- IrSi in Pnma, La diffusing by the vacancy mechanism, on Si's site, paired with a vacancy of Si, axes b < a < c: RPBE on r2SCAN geometries (remark: the same calculation in r2SCAN missed its lab check; may not be converged with the cell's size; an upper bound) activation energy of diffusion at a fixed vacancy concentration -0.35 eV